Calculated properties

- In4NPAs2 (space group No. 8), under biaxial strain of +1.6% in the (001) plane: PBEsol energy relative to the unstrained structure 3.345 meV per atom, mean in-plane normal stress in the tension-positive convention 1.434 GPa
- InGa4AlN6 (space group No. 156), uniaxial strain ∥ [0001]: -3%, transverse dimensions constant: PET-MAD-S 1.6 (machine-learned potential) energy relative to the unstrained structure 12.66 meV per atom, stress along the uniaxial loading direction (positive for tension) -11.54 GPa
- WSeTe, isolated sheet, +1.5% uniaxial strain along the shortest lattice vector: CHGNet 0.3.0 (machine-learned potential) energy relative to the unstrained structure 1.289 meV per atom, uniaxial stress as force per unit width (positive for tension) 0.792 N/m
- WMo (space group Cmmm), +0.75% biaxial strain in the (010) plane: EAM (force field) energy relative to the unstrained structure 2.795 meV per atom, mean in-plane normal stress in the tension-positive convention 3.712 GPa
- NaInS2 (space group No. 166), under biaxial strain of +3% in the (0001) plane: LDA energy relative to the unstrained structure 13.53 meV per atom, mean in-plane normal stress in the tension-positive convention 3.655 GPa
- HfZrSnS6, isolated sheet, biaxial in-plane strain ε = +2.4%: MACE-MPA-0 (machine-learned potential) energy relative to the unstrained structure 11.57 meV per atom, average in-plane stress (tensile positive) 1.813 N/m
- alpha-TiO, under biaxial strain of +1% in the (001) plane: SevenNet-l3i5 (machine-learned potential) energy relative to the unstrained structure 1.825 meV per atom, mean in-plane normal stress in the tension-positive convention 2.641 GPa
- TaNb3C2N2 (space group No. 12), +4.5% biaxial (100) strain at constant perpendicular cell length: SevenNet-0 (machine-learned potential) energy relative to the unstrained structure 77.97 meV per atom, mean in-plane normal stress in the tension-positive convention 22.38 GPa
- Y2Sc2Al3N7 (space group No. 166), under biaxial strain of +1.2% in the (0001) plane: PET-OMat-S (machine-learned potential) energy relative to the unstrained structure 4.246 meV per atom, mean in-plane normal stress in the tension-positive convention 5.111 GPa
- Li5SbO5 (space group No. 12), -3% axial strain in the [001] direction: PET-OMat-S (machine-learned potential) energy relative to the unstrained structure 5.711 meV per atom, stress along the uniaxial loading direction (positive for tension) -6.258 GPa
- TiSnS4, isolated sheet, biaxial in-plane strain ε = +1.2%: PBE energy relative to the unstrained structure 2.273 meV per atom, average in-plane stress (tensile positive) 0.925 N/m
- BiSbTe3 (space group P3m1), +4.5% uniaxial strain along [11-20]: MACE-MPA-0+D3(BJ) (machine-learned potential) energy relative to the unstrained structure 7.093 meV per atom, stress along the uniaxial loading direction (positive for tension) 1.521 GPa
- SiC (space group Imm2), -1.5% biaxial strain in the (001) plane: PBEsol energy relative to the unstrained structure 6.340 meV per atom, mean in-plane normal stress in the tension-positive convention -6.153 GPa
- Co2GeSi (space group P21), +3.6% shear strain between [010] and [100]: PW91 energy relative to the unstrained structure 4.717 meV per atom, shear stress component 3.565 GPa
- HgCd2S2Se (space group P3m1), -2.4% biaxial strain in the (0001) plane, other dimensions held: Stillinger-Weber (force field) energy relative to the unstrained structure 14.03 meV per atom, mean in-plane normal stress in the tension-positive convention -3.779 GPa
- Mn2ZrTiO6 (space group No. 146), under biaxial strain of -0.75% in the (0001) plane: SevenNet-0 (machine-learned potential) energy relative to the unstrained structure 1.161 meV per atom, mean in-plane normal stress in the tension-positive convention -2.080 GPa
- Al2ZrO5 (space group No. 63), +2.25% [100]/[001] shear strain: MACE-MPA-0 (machine-learned potential) energy relative to the unstrained structure 1.861 meV per atom, shear stress component 2.289 GPa
- CdPbSSe (space group No. 160), under biaxial strain of +1.6% in the (0001) plane: CHGNet 0.3.0 (machine-learned potential) energy relative to the unstrained structure 1.483 meV per atom, mean in-plane normal stress in the tension-positive convention 0.593 GPa
- HfSiC2 (space group P63mc), +1.5% biaxial strain in the (10-10) plane, other dimensions held: SevenNet-0 (machine-learned potential) energy relative to the unstrained structure 7.401 meV per atom, mean in-plane normal stress in the tension-positive convention 5.993 GPa
- HfTi3O8 (space group No. 65), uniaxial strain ∥ [100]: +2%, transverse dimensions constant: PET-OMAD-S (machine-learned potential) energy relative to the unstrained structure 5.651 meV per atom, stress along the uniaxial loading direction (positive for tension) 8.120 GPa
- HfVSe4, isolated sheet, biaxial in-plane strain ε = +2%: MACE-MPA-0 (machine-learned potential) energy relative to the unstrained structure 5.713 meV per atom, average in-plane stress (tensile positive) 1.159 N/m
- Ba2SrTi3O9 (space group No. 38), under biaxial strain of -1.5% in the (001) plane: rigid-ion Morse (force field) (remark: doubtful) energy relative to the unstrained structure 6.332 meV per atom, mean in-plane normal stress in the tension-positive convention -5.512 GPa
- alpha-cristobalite SiO2, +1.5% [110]/[001] shear strain: non-SCC DFTB (tight binding) energy relative to the unstrained structure 0.673 meV per atom, shear stress component 1.069 GPa
- Ti2TaCo6Al3 (space group No. 25), under biaxial strain of +1% in the (001) plane: MACE-MPA-0 (machine-learned potential) energy relative to the unstrained structure 1.871 meV per atom, mean in-plane normal stress in the tension-positive convention 2.277 GPa
- Sn3SiO8 (space group No. 148), under biaxial strain of -0.5% in the (0001) plane: rigid-ion Morse (force field) energy relative to the unstrained structure 0.928 meV per atom, mean in-plane normal stress in the tension-positive convention -2.917 GPa
- wurtzite InN (space group No. 186), under biaxial strain of +1% in the (0001) plane: PBE0 (remark: doubtful: it includes the strain energy of another functional's geometry) energy relative to the unstrained structure 1.380 meV per atom
- 1T-HfS2, under biaxial strain of -3% in the (0001) plane: MACE-MPA-0+D3(BJ) (machine-learned potential) energy relative to the unstrained structure 23.79 meV per atom, mean in-plane normal stress in the tension-positive convention -6.227 GPa
- TaNbC2 (space group No. 187), +2.25% biaxial (10-10) strain at constant perpendicular cell length: r2SCAN (remark: doubtful: it includes the strain energy of another functional's geometry) energy relative to the unstrained structure 8.212 meV per atom
- Cd2SSe (space group P-4m2), +3.6% shear strain between [100] and [001]: Stillinger-Weber (force field) energy relative to the unstrained structure 4.326 meV per atom, shear stress component 1.475 GPa
- In5PAs4 (space group No. 160), +1.12% [11-20]/[1-100] shear strain: GFN1-xTB (tight binding) energy relative to the unstrained structure 0.183 meV per atom, shear stress component 0.190 GPa
- In4P3As (space group No. 38), +2% axial strain in the [001] direction: MACE-MPA-0 (machine-learned potential) energy relative to the unstrained structure 1.537 meV per atom, stress along the uniaxial loading direction (positive for tension) 0.923 GPa
- AgCuO2 (space group C2/m), -3% biaxial strain in the (001) plane, other dimensions held: PBE (remark: doubtful) energy relative to the unstrained structure 16.13 meV per atom, mean in-plane normal stress in the tension-positive convention -5.793 GPa